Relaxed structures from a DFT study of vanadium (V, which isn't a vacancy) on Cd's site in Mg3CdTe4 (P-43m)

They can include metastable forms and reference structures, such as a clean host or a free molecule. Learned potentials proposed many of the starting structures, and made any amorphous part.

A periodic cell (Cd5Mg18Te24V, charge +3), relaxed in r2SCAN+rVV10 with forces of up to 0.11 eV/Å left:
48
Lattice="6.4584 -6.4584 6.4584 6.4584 -6.4584 -6.4584 6.4584 12.9167 0" pbc="T T T"
V 6.455 -6.444 -6.447
Te 7.92 -4.988 -4.992
Te 11.446 4.994 -4.997
Te 11.281 -1.669 -4.812
Te 8.09 1.667 -4.809
Mg 9.687 0 -3.266
Mg 9.759 -6.518 -3.197
Mg 6.385 -3.163 -3.198
Mg 12.985 3.163 -3.199
Mg 9.615 6.52 -3.199
Te 8.094 -8.091 -1.663
Te 11.252 -4.791 -1.66
Te 8.126 -1.67 -1.677
Te 11.248 1.669 -1.676
Te 8.121 4.792 -1.663
Te 11.28 8.09 -1.656
Te 14.524 -1.584 -1.596
Te 4.85 1.584 -1.59
Te 11.458 -11.444 -1.46
Te 7.903 11.453 -1.451
Mg 16.069 -3.279 -0.081
Mg 3.296 3.273 -0.077
Cd 6.461 -6.459 -0.014
Cd 12.895 -6.373 -0.002
Mg 9.693 -3.216 0.014
Cd 6.551 -0.029 -0.001
Cd 12.823 0.026 -0.003
Mg 9.678 3.217 0.013
Cd 6.48 6.37 -0.002
Mg 9.631 -9.626 0.071
Mg 9.74 9.63 0.064
Te 11.271 -8.06 1.625
Te 8.075 -4.84 1.626
Te 4.844 -1.647 1.624
Te 14.522 1.648 1.624
Te 11.299 4.841 1.623
Te 8.1 8.069 1.621
Te 11.262 -1.627 1.655
Te 8.111 1.627 1.655
Mg 9.724 -6.375 3.202
Mg 6.556 -3.171 3.194
Mg 12.887 -3.229 3.232
Mg 6.482 3.227 3.229
Mg 12.813 3.169 3.194
Mg 9.646 6.376 3.194
Mg 9.686 0 3.254
Te 8.062 -1.615 4.883
Te 11.311 1.612 4.885

A periodic cell (Cd5Mg18Te24V, charge +1, net moment 2 μB), relaxed in r2SCAN+rVV10 with forces of up to 0.10 eV/Å left:
48
Lattice="6.4584 -6.4584 6.4584 6.4584 -6.4584 -6.4584 6.4584 12.9167 0" pbc="T T T"
Te 7.993 -4.922 -4.926
Te 11.376 4.924 -4.926
Te 11.27 -1.66 -4.831
Te 8.102 1.661 -4.827
Mg 9.688 0 -3.251
Mg 9.688 -6.49 -3.235
Mg 6.427 -3.224 -3.241
Mg 12.945 3.226 -3.242
Mg 9.685 6.493 -3.236
Te 11.251 -4.82 -1.656
Te 8.099 -1.656 -1.67
Te 11.278 1.656 -1.669
Te 8.122 4.819 -1.66
Te 4.814 -4.808 -1.632
Te 14.53 -1.625 -1.624
Te 4.842 1.623 -1.622
Te 14.558 4.81 -1.634
Te 11.372 -11.372 -1.528
Te 7.99 11.377 -1.523
V 12.91 -12.911 0.005
Mg 9.685 -9.677 0.036
Cd 6.458 -6.458 -0.002
Cd 12.9 -6.418 0.002
Mg 9.687 -3.22 -0.001
Mg 16.139 -3.227 -0.033
Cd 6.483 -0.028 -0.003
Cd 12.892 0.026 0
Mg 3.232 3.225 -0.033
Mg 9.685 3.22 -0.003
Cd 6.476 6.416 -0.001
Mg 9.686 9.681 0.033
Te 11.263 -8.066 1.65
Te 8.089 -4.824 1.631
Te 11.278 -1.626 1.633
Te 8.093 1.628 1.633
Te 11.281 4.826 1.629
Te 8.108 8.07 1.646
Te 4.836 -1.658 1.651
Te 14.533 1.662 1.653
Mg 9.675 -6.423 3.248
Mg 6.495 -3.232 3.247
Mg 12.912 -3.221 3.225
Mg 9.684 -0.001 3.233
Mg 6.457 3.221 3.224
Mg 12.872 3.233 3.249
Mg 9.691 6.423 3.243
Te 8.081 -1.619 4.848
Te 11.289 1.616 4.848

A periodic cell (Cd5Mg18Te24V, charge -1, net moment 4 μB), relaxed in r2SCAN+rVV10:
48
Lattice="6.4584 -6.4584 6.4584 6.4584 -6.4584 -6.4584 6.4584 12.9167 0" pbc="T T T"
Te 8.07 -4.816 -4.894
Te 11.296 4.828 -4.904
Te 11.3 -1.609 -4.825
Te 8.071 1.614 -4.824
Mg 9.642 -6.432 -3.295
Mg 6.467 -3.251 -3.28
Mg 12.898 3.259 -3.287
Mg 9.731 6.439 -3.295
Mg 12.903 -3.232 -3.227
Mg 9.685 0.003 -3.222
Mg 6.463 3.233 -3.225
Te 8.08 -8.079 -1.66
Te 4.836 -4.838 -1.654
Te 8.118 4.835 -1.652
Te 11.294 -11.286 -1.553
Te 11.255 -4.835 -1.649
Te 14.547 -1.652 -1.632
Te 8.087 -1.648 -1.639
Te 4.823 1.649 -1.626
Te 11.287 1.651 -1.642
Te 8.078 11.274 -1.566
Cd 6.459 -6.46 -0.002
Cd 12.88 -6.477 0.001
Mg 9.668 -3.25 0.011
Mg 3.242 -3.239 -0.021
Mg 16.146 -3.243 0.02
V 0.01 -0.003 -0.005
Cd 6.449 -0.012 -0.005
Cd 12.926 0.01 -0.009
Mg 3.225 3.244 0.024
Mg 16.13 3.24 -0.021
Mg 9.703 3.251 0.008
Cd 6.497 6.477 0
Te 4.828 -1.643 1.64
Te 11.28 -1.638 1.625
Te 8.09 1.642 1.625
Te 14.54 1.644 1.638
Te 11.243 -8.081 1.653
Te 8.081 -4.832 1.668
Te 11.287 4.834 1.664
Te 8.128 8.085 1.655
Mg 9.684 0.001 3.222
Mg 9.649 -6.485 3.297
Mg 6.419 -3.25 3.28
Mg 12.941 3.247 3.275
Mg 9.724 6.486 3.297
Te 8.092 -1.623 4.823
Te 11.279 1.62 4.824

A periodic cell (Cd5Mg18Te24V, charge -3), relaxed in r2SCAN+rVV10:
48
Lattice="6.4584 -6.4584 6.4584 6.4584 -6.4584 -6.4584 6.4584 12.9167 0" pbc="T T T"
V 6.477 -6.442 -6.437
Te 7.975 -4.885 -4.88
Te 11.431 4.933 -4.88
Te 11.246 -1.673 -4.81
Te 8.148 1.702 -4.812
Mg 9.637 -6.427 -3.274
Mg 9.745 6.442 -3.274
Mg 6.447 -3.243 -3.233
Mg 12.894 -3.219 -3.218
Mg 9.697 0.016 -3.244
Mg 6.482 3.231 -3.231
Mg 12.938 3.265 -3.246
Te 11.264 -4.829 -1.673
Te 8.103 -1.625 -1.652
Te 8.124 4.825 -1.689
Te 8.157 -8.146 -1.645
Te 4.777 -4.765 -1.637
Te 14.56 -1.628 -1.63
Te 4.832 1.64 -1.632
Te 11.297 1.652 -1.648
Cd 6.466 -6.466 -0.044
Cd 12.917 -6.508 0.047
Mg 3.184 -3.166 -0.012
Mg 9.684 -3.249 -0.018
Cd 6.473 0.011 0.014
Cd 12.92 -0.002 0.011
Mg 3.184 3.175 0.035
Mg 16.192 3.173 -0.003
Mg 9.702 3.264 -0.015
Cd 6.496 6.501 0.036
Mg 16.217 -3.137 0.056
Te 4.823 -1.619 1.638
Te 11.267 -1.649 1.637
Te 14.547 1.64 1.65
Te 8.113 1.673 1.64
Te 11.206 -8.125 1.729
Te 8.11 -4.806 1.655
Te 11.26 4.828 1.667
Te 8.172 8.133 1.723
Mg 6.452 -3.241 3.234
Mg 9.697 0.015 3.237
Mg 12.919 3.264 3.249
Mg 9.622 -6.493 3.309
Mg 9.757 6.518 3.323
Te 8.139 -1.67 4.779
Te 11.253 1.684 4.808
Te 4.973 -4.874 4.934
Te 14.418 4.899 4.925

A periodic cell (Cd5Mg18Te24V, charge -3, net moment 4 μB), relaxed in r2SCAN+rVV10:
48
Lattice="6.4584 -6.4584 6.4584 6.4584 -6.4584 -6.4584 6.4584 12.9167 0" pbc="T T T"
V 12.931 6.436 -6.409
Te 8.003 -4.833 -4.824
Te 11.254 -1.659 -4.822
Te 8.108 1.67 -4.822
Te 11.352 4.847 -4.815
Mg 9.616 -6.425 -3.276
Mg 9.745 6.442 -3.264
Mg 6.432 -3.25 -3.229
Mg 12.908 -3.214 -3.225
Mg 9.69 0.014 -3.24
Mg 6.451 3.212 -3.22
Mg 12.938 3.264 -3.237
Te 11.274 -4.819 -1.669
Te 8.094 4.812 -1.675
Te 8.153 -8.136 -1.634
Te 8.089 -1.616 -1.644
Te 14.588 -1.642 -1.649
Te 4.791 1.633 -1.634
Te 11.3 1.627 -1.636
Te 11.228 8.139 -1.622
Mg 9.777 -9.755 -0.044
Cd 12.906 -6.501 0.019
Mg 9.685 -3.234 -0.021
Mg 16.222 -3.172 0.042
Cd 6.43 -0.002 0.001
Cd 12.948 -0.021 -0.005
Mg 3.15 3.176 0.039
Mg 9.684 3.235 -0.021
Cd 12.923 6.45 -0.022
Cd 6.484 6.491 0.023
Mg 9.593 9.758 -0.042
Te 8.111 -4.777 1.646
Te 4.783 -1.622 1.621
Te 11.279 -1.643 1.633
Te 8.085 1.644 1.629
Te 14.578 1.624 1.614
Te 11.246 4.792 1.647
Te 11.231 -8.107 1.689
Te 8.139 8.116 1.692
Mg 6.418 -3.237 3.221
Mg 9.684 0.002 3.228
Mg 12.932 3.231 3.212
Mg 9.6 -6.493 3.276
Mg 9.771 6.511 3.285
Te 8.108 -1.66 4.781
Te 11.264 1.649 4.795
Te 14.433 4.855 4.835
Te 4.952 -4.872 4.866

A periodic cell (Cd5Mg18Te24V, charge -2, net moment 5 μB), relaxed in r2SCAN+rVV10 with forces of up to 0.15 eV/Å left:
48
Lattice="6.4584 -6.4584 6.4584 6.4584 -6.4584 -6.4584 6.4584 12.9167 0" pbc="T T T"
V 12.929 6.431 -6.425
Te 8 -4.856 -4.847
Te 11.268 -1.642 -4.828
Te 8.095 1.646 -4.833
Te 11.354 4.862 -4.837
Mg 9.608 -6.427 -3.267
Mg 9.75 6.436 -3.253
Mg 6.458 -3.253 -3.237
Mg 12.911 -3.217 -3.221
Mg 9.687 0.009 -3.232
Mg 6.455 3.218 -3.221
Mg 12.918 3.266 -3.245
Te 11.279 -4.836 -1.652
Te 8.125 -8.122 -1.616
Te 4.794 -4.79 -1.609
Te 8.082 -1.614 -1.633
Te 14.592 -1.648 -1.646
Te 4.782 1.648 -1.638
Te 11.299 1.625 -1.635
Te 8.086 4.832 -1.649
Mg 9.764 -9.757 -0.039
Cd 12.908 -6.493 0.006
Mg 9.675 -3.243 -0.02
Mg 16.215 -3.183 0.048
Cd 6.424 0.017 -0.001
Cd 12.948 -0.021 -0.006
Mg 3.154 3.186 0.048
Mg 9.696 3.244 -0.021
Cd 6.464 6.488 0.015
Cd 12.917 6.455 -0.025
Mg 9.607 9.756 -0.032
Te 8.093 -4.813 1.636
Te 4.786 -1.612 1.631
Te 11.276 -1.648 1.629
Te 14.579 1.615 1.629
Te 8.093 1.652 1.63
Te 11.27 4.821 1.636
Te 11.259 -8.101 1.657
Te 8.114 8.1 1.663
Mg 6.403 -3.247 3.227
Mg 9.685 0.002 3.226
Mg 12.953 3.244 3.22
Mg 9.624 -6.502 3.263
Mg 9.757 6.516 3.277
Te 8.096 -1.651 4.795
Te 11.275 1.649 4.802
Te 14.452 4.869 4.844
Te 4.943 -4.885 4.876

A periodic cell (Cd5Mg18Te24V, net moment 3 μB), relaxed in r2SCAN+rVV10:
48
Lattice="6.4584 -6.4584 6.4584 6.4584 -6.4584 -6.4584 6.4584 12.9167 0" pbc="T T T"
Te 8.005 -4.911 -4.916
Te 11.354 4.923 -4.914
Te 11.274 -1.647 -4.825
Te 8.093 1.647 -4.826
Mg 9.656 -6.455 -3.27
Mg 6.462 -3.259 -3.273
Mg 12.902 3.268 -3.276
Mg 9.707 6.466 -3.266
Mg 12.908 -3.237 -3.225
Mg 9.685 0.002 -3.233
Mg 6.461 3.238 -3.225
Te 11.248 -4.83 -1.65
Te 8.095 -1.664 -1.657
Te 11.277 1.667 -1.656
Te 8.121 4.831 -1.65
Te 4.842 -4.838 -1.643
Te 1.686 -1.682 -1.582
Te 14.534 -1.637 -1.622
Te 4.838 1.638 -1.616
Te 17.702 1.666 -1.552
Te 14.532 4.838 -1.647
Cd 6.46 -6.461 0.013
Cd 12.907 -6.441 -0.012
Mg 3.284 -3.283 0.039
Mg 9.674 -3.24 0.016
Mg 16.159 -3.2 0.02
Cd 6.474 -0.027 -0.007
Cd 12.899 0.023 -0.013
Mg 3.208 3.203 0.019
Mg 9.697 3.243 0.016
Mg 16.089 3.281 0.035
Cd 6.467 6.439 -0.005
Te 11.28 -8.074 1.639
Te 11.28 -1.629 1.631
Te 8.092 1.631 1.632
Te 14.521 1.647 1.649
Te 8.09 8.079 1.645
Te 8.084 -4.834 1.674
Te 4.843 -1.646 1.656
Te 11.283 4.842 1.674
Mg 9.688 0.002 3.234
Mg 9.701 -6.461 3.26
Mg 6.451 -3.236 3.277
Mg 12.91 3.23 3.267
Mg 9.676 6.474 3.27
Te 8.099 -1.628 4.84
Te 11.273 1.629 4.848
V 12.93 6.442 6.3

A periodic cell (Cd5Mg18Te24V, charge +2, net moment 1 μB), relaxed in r2SCAN+rVV10 with forces of up to 0.13 eV/Å left:
48
Lattice="6.4584 -6.4584 6.4584 6.4584 -6.4584 -6.4584 6.4584 12.9167 0" pbc="T T T"
Te 11.435 4.964 -4.951
Te 7.949 -4.968 -4.95
Te 11.277 -1.668 -4.823
Te 8.096 1.669 -4.821
Mg 9.686 -0.001 -3.263
Mg 9.734 -6.514 -3.233
Mg 6.408 -3.199 -3.233
Mg 12.972 3.191 -3.233
Mg 9.647 6.509 -3.234
Te 8.107 -8.104 -1.657
Te 11.249 -4.813 -1.664
Te 8.112 -1.669 -1.681
Te 11.263 1.667 -1.682
Te 8.126 4.812 -1.665
Te 11.281 8.091 -1.653
Te 14.519 -1.607 -1.61
Te 4.858 1.604 -1.609
Mg 16.107 -3.245 -0.057
Mg 3.268 3.242 -0.059
Mg 9.666 -9.666 0.041
Cd 6.466 -6.468 -0.008
Cd 12.898 -6.395 -0.002
Mg 3.262 -3.261 0.037
Mg 9.691 -3.22 0.002
V 0.003 -0.001 0
Cd 6.529 -0.031 -0.003
Cd 12.845 0.027 -0.007
Mg 9.682 3.219 0
Cd 6.481 6.395 0.001
Te 11.264 -8.068 1.63
Te 8.09 -4.841 1.628
Te 4.855 -1.666 1.631
Te 11.266 -1.626 1.642
Te 8.107 1.628 1.643
Te 14.522 1.659 1.629
Te 11.292 4.831 1.627
Te 8.119 8.067 1.629
Mg 9.709 -6.402 3.231
Mg 6.54 -3.206 3.225
Mg 12.902 -3.218 3.227
Mg 9.688 0.002 3.248
Mg 6.47 3.219 3.226
Mg 12.845 3.201 3.228
Mg 9.672 6.393 3.226
Te 4.983 -4.961 4.941
Te 8.078 -1.615 4.869
Te 11.3 1.614 4.871
Te 14.399 4.953 4.947

A periodic cell (Cd11Mg36Te48V, charge +1, net moment 2 μB), relaxed in r2SCAN+rVV10:
96
Lattice="6.4584 12.9167 6.4584 6.4584 6.4584 -12.9167 -6.4584 12.9167 -6.4584" pbc="T T T"
V -0.001 19.372 -19.367
Te 1.543 20.918 -17.829
Mg 3.233 12.908 -16.136
Mg 0.031 16.141 -16.136
Mg 3.233 19.341 -16.137
Te 4.814 14.563 -14.557
Te 4.807 21.002 -14.565
Te 1.626 17.746 -14.539
Te 4.823 27.46 -14.547
Mg 3.224 9.692 -12.879
Cd -0.003 12.922 -12.91
Cd 6.458 12.95 -12.914
Mg 3.23 16.148 -12.906
Cd -0.003 19.376 -12.887
Cd 6.458 19.374 -12.914
Mg 3.224 22.593 -12.915
Cd 6.456 25.81 -12.915
Te 4.83 11.292 -11.288
Te 1.631 14.553 -11.277
Te 8.1 14.563 -11.272
Te -1.643 17.737 -11.27
Te 4.821 17.747 -11.278
Te 1.634 21.011 -11.271
Te 8.107 21.007 -11.263
Te 4.82 24.186 -11.28
Te 8.089 27.456 -11.28
Mg 3.221 6.491 -9.679
Mg -0.008 9.694 -9.677
Mg 6.425 9.692 -9.683
Mg -3.227 12.949 -9.687
Mg 3.229 12.922 -9.684
Mg 9.681 12.911 -9.691
Mg 6.452 16.15 -9.689
Mg 0.003 16.152 -9.68
Mg 9.68 19.347 -9.688
Mg 3.22 19.37 -9.678
Mg 6.453 22.596 -9.68
Mg 3.232 25.828 -9.692
Te 4.828 8.087 -8.086
Te 1.643 11.276 -8.097
Te 8.092 11.26 -8.111
Te -1.629 14.545 -8.085
Te 4.824 14.555 -8.094
Te 1.624 17.746 -8.076
Te 8.081 17.75 -8.084
Te 4.807 21.016 -8.088
Te 1.637 24.2 -8.097
Te 8.101 24.18 -8.081
Te 4.824 27.481 -8.107
Te 11.375 20.916 -7.994
Mg 3.233 3.236 -6.457
Cd 0.002 6.462 -6.455
Mg 3.233 9.692 -6.451
Cd 0.027 12.917 -6.457
Cd 6.467 12.921 -6.47
Mg 3.228 16.146 -6.458
Mg 9.68 16.144 -6.49
Mg -3.227 16.15 -6.488
Cd 6.429 19.38 -6.455
Mg 3.215 22.605 -6.452
Mg -3.224 9.682 -6.419
Cd -0.014 19.38 -6.445
Te 11.37 17.83 -4.909
Te 1.635 8.094 -4.823
Te -1.625 11.287 -4.826
Te 4.838 11.287 -4.832
Te 1.641 14.552 -4.819
Te 8.115 14.564 -4.831
Te -1.655 17.719 -4.821
Te 4.815 17.741 -4.817
Te 1.624 21.023 -4.794
Te 8.08 21.009 -4.821
Te 4.802 24.204 -4.808
Mg 0.031 3.232 -3.228
Mg 3.229 6.464 -3.224
Mg 0.008 9.689 -3.223
Mg 6.454 9.687 -3.225
Mg 3.236 12.911 -3.235
Mg -0.002 16.135 -3.231
Mg 6.458 16.145 -3.239
Mg 3.22 19.368 -3.22
Mg -0.035 22.604 -3.228
Te 8.103 17.744 -1.65
Te 1.626 4.832 -1.625
Te 4.818 8.097 -1.627
Te 1.637 11.289 -1.633
Te 4.824 14.557 -1.644
Te 1.632 17.725 -1.632
Te 4.803 21.021 -1.627
Te 1.543 24.29 -1.537
Mg 3.226 9.694 0.001
Cd 6.458 12.92 -0.024
Mg 3.232 16.137 0.002
Te 4.83 11.294 1.632
Te 8.09 14.549 1.629
Te 4.831 17.721 1.65

A periodic cell (Cd11Mg36Te48V, charge -1, net moment 4 μB), relaxed in r2SCAN+rVV10:
96
Lattice="6.4584 12.9167 6.4584 6.4584 6.4584 -12.9167 -6.4584 12.9167 -6.4584" pbc="T T T"
Te 1.629 17.745 -14.582
Mg 3.213 16.159 -12.935
Cd -0.003 19.374 -12.944
Mg 3.227 22.604 -12.932
Te 4.814 11.289 -11.275
Te 1.635 14.558 -11.287
Te -1.636 17.747 -11.288
Te 4.816 17.739 -11.289
Te 1.629 21.01 -11.287
Te 8.103 21 -11.266
Te 4.821 24.192 -11.284
Te 8.102 27.462 -11.267
Mg 6.483 9.661 -9.739
Mg 3.226 12.921 -9.691
Mg -0.007 16.142 -9.692
Mg 6.458 16.154 -9.69
Mg 3.229 19.377 -9.69
Mg 6.469 22.605 -9.683
Mg 3.232 25.843 -9.69
Mg 9.682 25.815 -9.681
Mg 6.424 29.097 -9.741
Mg 9.73 19.408 -9.632
Te 4.82 8.09 -8.125
Te 1.631 11.284 -8.095
Te 8.078 11.274 -8.102
Te -1.646 14.557 -8.102
Te 4.818 14.559 -8.094
Te 1.632 17.74 -8.098
Te 8.091 17.739 -8.099
Te 4.819 21.014 -8.09
Te 1.635 24.205 -8.087
Te 8.081 24.201 -8.071
Te 4.822 27.485 -8.101
Te 11.295 20.987 -8.033
Mg 3.233 9.674 -6.477
V -6.448 12.928 -6.461
Cd -0.017 12.917 -6.461
Cd 6.462 12.913 -6.462
Mg 3.228 16.151 -6.455
Mg 9.708 16.164 -6.451
Cd 6.473 19.379 -6.456
Mg 9.706 22.589 -6.471
Cd 6.437 25.84 -6.46
Mg -3.254 16.131 -6.438
Cd 0.009 19.386 -6.449
Mg 3.229 22.61 -6.443
Te -4.849 14.539 -4.866
Te 11.32 17.752 -4.903
Te 1.636 8.098 -4.827
Te -1.636 11.283 -4.817
Te 4.815 11.275 -4.829
Te 8.089 14.55 -4.832
Te 1.634 14.552 -4.823
Te -1.63 17.743 -4.839
Te 4.821 17.746 -4.818
Te 1.631 21.021 -4.812
Te 8.095 21.016 -4.811
Te 4.815 24.209 -4.808
Mg -3.273 12.95 -3.287
Mg 9.732 19.327 -3.291
Mg 3.225 6.461 -3.23
Mg -0.001 9.694 -3.232
Mg 6.459 9.693 -3.228
Mg 3.231 12.915 -3.227
Mg -0.014 16.145 -3.23
Mg 6.47 16.149 -3.229
Mg -3.229 19.361 -3.232
Mg 3.227 19.385 -3.218
Mg 0.028 22.64 -3.18
Mg 6.446 22.597 -3.225
Mg 3.181 25.783 -3.17
Te 1.639 4.824 -1.644
Te -1.64 8.097 -1.64
Te 4.822 8.101 -1.636
Te 1.64 11.279 -1.63
Te -1.65 14.541 -1.649
Te 4.827 14.554 -1.633
Te 1.633 17.732 -1.631
Te 8.112 17.741 -1.641
Te -1.645 21.005 -1.65
Te 4.827 21.005 -1.618
Te 1.598 24.197 -1.561
Cd -0.002 6.451 -0.002
Mg 3.243 9.701 0.018
Cd 0 12.936 -0.001
Cd 6.459 12.92 0.026
Mg 3.231 16.144 0.018
Mg 9.677 16.134 0.007
Cd -0.001 19.39 0.001
Cd 6.463 19.358 -0.003
Mg 3.211 22.62 -0.004
Te 1.638 8.094 1.637
Te 4.835 17.731 1.647
Te 4.828 11.287 1.66
Te 8.095 14.55 1.668
Mg 6.417 16.109 3.283

A periodic cell (Cd11Mg36Te48V, net moment 3 μB), relaxed in r2SCAN+rVV10:
96
Lattice="6.4584 12.9167 6.4584 6.4584 6.4584 -12.9167 -6.4584 12.9167 -6.4584" pbc="T T T"
Te 1.548 20.915 -17.823
Mg 3.228 12.911 -16.133
Te 1.626 17.742 -14.558
Te 4.803 21.003 -14.568
Te 4.82 14.557 -14.549
Mg 3.185 9.729 -12.877
Cd -0.017 12.944 -12.92
Cd 6.458 12.925 -12.911
Mg 3.221 16.153 -12.919
Cd -0.003 19.375 -12.916
Cd 6.451 19.38 -12.922
Mg 3.222 22.598 -12.923
Te 4.823 11.294 -11.27
Te 1.632 14.559 -11.276
Te -1.638 17.743 -11.276
Te 4.82 17.742 -11.281
Te 1.631 21.01 -11.279
Te 8.09 21.014 -11.28
Te 4.818 24.193 -11.288
Te 8.09 27.457 -11.268
Mg -0.009 9.692 -9.672
Mg 6.462 9.654 -9.722
Mg -3.226 12.899 -9.668
Mg 3.228 12.927 -9.678
Mg -0.005 16.147 -9.681
Mg 6.46 16.152 -9.687
Mg 3.224 19.373 -9.685
Mg 9.683 19.393 -9.669
Mg 6.451 22.605 -9.686
Mg 3.232 25.837 -9.691
Mg 6.446 29.093 -9.721
Te 4.822 8.09 -8.099
Te 1.638 11.284 -8.087
Te 8.088 11.262 -8.114
Te -1.637 14.549 -8.087
Te 4.827 14.56 -8.089
Te 1.631 17.74 -8.087
Te 8.092 17.744 -8.088
Te 4.817 21.01 -8.092
Te 1.636 24.207 -8.09
Te 8.069 24.212 -8.087
Te 4.814 27.495 -8.11
Te 11.25 21.04 -8.03
Cd 0.024 6.44 -6.453
Mg 3.237 9.685 -6.457
Cd 0.004 12.917 -6.453
Cd 6.473 12.918 -6.468
Mg 3.229 16.147 -6.454
Cd -0.009 19.369 -6.45
Cd 6.453 19.378 -6.456
Mg 3.225 22.604 -6.456
Mg 3.224 3.226 -6.444
Mg -3.182 9.64 -6.416
Mg -3.26 16.114 -6.444
Mg 9.715 16.175 -6.45
Te 11.369 17.826 -4.911
Te 1.643 8.092 -4.816
Te -1.618 11.281 -4.809
Te 4.834 11.287 -4.827
Te 1.639 14.551 -4.818
Te 8.112 14.562 -4.833
Te -1.653 17.723 -4.826
Te 4.824 17.738 -4.82
Te 1.636 21.002 -4.819
Te 8.076 21.013 -4.807
Te 4.822 24.202 -4.826
Mg -3.259 12.918 -3.26
Mg 9.716 19.369 -3.261
Mg -0.017 3.227 -3.206
Mg 3.229 6.455 -3.216
Mg 0.013 9.687 -3.215
Mg 6.46 9.69 -3.225
Mg 3.237 12.916 -3.228
Mg -0.009 16.14 -3.23
Mg 6.469 16.145 -3.232
Mg -3.229 19.37 -3.227
Mg 3.228 19.365 -3.221
Mg 0.02 22.6 -3.21
Te 1.631 4.82 -1.625
Te 4.822 8.1 -1.627
Te 1.647 11.286 -1.624
Te 4.83 14.555 -1.635
Te 1.627 17.731 -1.632
Te 8.119 17.736 -1.649
Te -1.637 21.012 -1.635
Te 4.84 20.983 -1.627
Te 1.672 24.161 -1.569
Mg 3.242 9.698 0.02
Cd 6.461 12.921 0.007
Mg 3.23 16.145 0.002
Cd -0.001 19.374 0
Te 1.642 8.098 1.642
Te 4.825 17.737 1.641
Te 4.839 11.295 1.665
Te 8.089 14.545 1.663
V 6.46 12.911 6.315

A periodic cell (Cd5Mg18Te24V, charge +2, net moment 1 μB), relaxed in HSE06:
48
Lattice="6.4584 -6.4584 6.4584 6.4584 -6.4584 -6.4584 6.4584 12.9167 0" pbc="T T T"
Te 7.939 -4.978 -4.933
Te 11.442 4.974 -4.933
Te 11.271 -1.669 -4.825
Te 8.103 1.67 -4.825
Mg 9.686 0 -3.26
Mg 9.741 -6.524 -3.227
Mg 6.398 -3.192 -3.225
Mg 12.981 3.184 -3.226
Mg 9.64 6.52 -3.227
Te 8.111 -8.107 -1.651
Te 11.25 -4.819 -1.667
Te 8.108 -1.669 -1.68
Te 11.269 1.666 -1.681
Te 8.127 4.816 -1.668
Te 14.517 -1.607 -1.611
Te 4.861 1.604 -1.609
Te 11.276 8.094 -1.646
Mg 16.108 -3.246 -0.065
Mg 3.269 3.244 -0.066
Cd 6.465 -6.467 -0.007
Cd 12.901 -6.393 -0.003
Mg 3.262 -3.262 0.049
Mg 9.693 -3.221 -0.002
V 0 0 -0.001
Cd 6.531 -0.03 -0.004
Cd 12.847 0.025 -0.006
Mg 9.682 3.218 -0.003
Cd 6.479 6.39 -0.002
Mg 9.665 -9.664 0.053
Te 11.264 -8.062 1.631
Te 8.09 -4.839 1.623
Te 4.861 -1.668 1.632
Te 11.266 -1.625 1.64
Te 8.108 1.626 1.641
Te 14.517 1.661 1.632
Te 11.292 4.83 1.622
Te 8.118 8.059 1.63
Mg 9.714 -6.389 3.224
Mg 6.549 -3.204 3.222
Mg 12.904 -3.216 3.223
Mg 9.688 0.001 3.246
Mg 6.468 3.217 3.223
Mg 12.833 3.198 3.224
Mg 9.667 6.381 3.221
Te 4.983 -4.968 4.929
Te 8.078 -1.612 4.868
Te 11.3 1.611 4.87
Te 14.395 4.963 4.934

A periodic cell (Cd5Mg18Te24V, charge +1, net moment 2 μB), relaxed in HSE06:
48
Lattice="6.4584 -6.4584 6.4584 6.4584 -6.4584 -6.4584 6.4584 12.9167 0" pbc="T T T"
V 6.453 -6.455 -6.454
Te 8.004 -4.911 -4.91
Te 11.365 4.914 -4.911
Te 11.27 -1.657 -4.831
Te 8.102 1.657 -4.829
Mg 9.694 -6.494 -3.231
Mg 6.422 -3.219 -3.235
Mg 9.688 0.001 -3.249
Mg 12.949 3.221 -3.236
Mg 9.678 6.497 -3.231
Te 11.254 -4.823 -1.657
Te 8.097 -1.656 -1.668
Te 11.279 1.656 -1.666
Te 8.12 4.821 -1.66
Te 4.814 -4.811 -1.628
Te 14.528 -1.622 -1.624
Te 4.844 1.621 -1.622
Te 14.558 4.813 -1.631
Te 17.818 1.553 -1.538
Te 8.005 11.368 -1.536
Mg 9.68 -9.673 0.041
Cd 6.457 -6.458 0
Cd 12.901 -6.418 0
Mg 9.689 -3.22 -0.003
Mg 16.135 -3.231 -0.037
Cd 6.487 -0.027 -0.003
Cd 12.889 0.025 -0.002
Mg 3.237 3.23 -0.037
Mg 9.684 3.219 -0.004
Cd 6.474 6.416 -0.002
Mg 9.689 9.677 0.039
Te 11.265 -8.064 1.648
Te 8.087 -4.824 1.628
Te 4.84 -1.657 1.649
Te 11.276 -1.623 1.632
Te 8.095 1.625 1.631
Te 11.283 4.826 1.627
Te 8.105 8.067 1.645
Te 14.53 1.661 1.651
Mg 9.681 -6.416 3.242
Mg 6.498 -3.229 3.243
Mg 12.912 -3.22 3.222
Mg 9.685 0 3.234
Mg 6.458 3.22 3.222
Mg 12.869 3.23 3.244
Mg 9.687 6.417 3.238
Te 8.078 -1.618 4.847
Te 11.293 1.616 4.848
